DFT results

crystal & system & theory & remark & mean Born effective charge of Ti along a [e] & mean Born effective charge of Ti along b [e] & mean Born effective charge of Ti along c [e] & mean Born effective charge of Pb along a [e] & mean Born effective charge of Pb along b [e] & mean Born effective charge of Pb along c [e] \\
\hline
TiO$_{2}$ in the rutile structure with Pb on 1 of the Ti sites and H on 2 of the interstitial sites in 16 formula units & lowest arrangement found, stress-free, space group P1, the ideal rutile cell's axes a ≤ b & PBEsol on r²SCAN+rVV10 geometries & not checked against measurements; the rutile cell can't hold a distortion that may lower it & 5.87 & 5.98 & 6.99 & 3.30 & 3.50 & 4.47 \\